First-principles data

## AuSi7(P2O7)8 [P-1]
DFT-r2SCAN results
E_f: -2.36 eV atom⁻¹

## K6NaCu7Te7 [P63/m]
r2SCAN+rVV10 results
E_f: -0.66 eV atom⁻¹

## TiSi2-type TiGe2
BEEF-vdW results
E_f: -0.36 eV atom⁻¹

## Ba35PtO36 [Amm2]
r2SCAN0 results
E_f: -2.67 eV atom⁻¹

## NdEuON [P4/mmm]
DFT-r2SCAN results
E_f: -2.31 eV atom⁻¹

## BeThN2 [P21/m]
SCAN results
E_f: -1.60 eV atom⁻¹

## GaCrV3MoO9 [P321]
DFT-HSE06 results
E_f: -2.36 eV atom⁻¹

## Ba2ZnWO6 [P-3m1]
r2SCAN+rVV10 results
E_f: -2.76 eV atom⁻¹

## NdAl3C3 [P63/mmc]
DFT-r2SCAN results
E_f: -0.30 eV atom⁻¹

## Al4SiC4 [Pnnm]
DFT-r2SCAN results
E_f: -0.21 eV atom⁻¹

## TiVAl2 [I4/mmm]
DFT-r2SCAN results
E_f: -0.38 eV atom⁻¹

## ZnPt2O6 [P42/mnm]
DFT-r2SCAN results
E_f: -0.74 eV atom⁻¹

## CrMoO4 [P-421m]
r2SCAN+U results
E_f: -2.16 eV atom⁻¹

## SmNi4In [F-43m]
DFT-r2SCAN results
E_f: -0.34 eV atom⁻¹

## Pr3CBr5 [C2/m]
r2SCAN+rVV10 results
E_f: -1.80 eV atom⁻¹

## LiSrCaMg2AlN4 [P21/m]
DFT-r2SCAN results
E_f: -1.04 eV atom⁻¹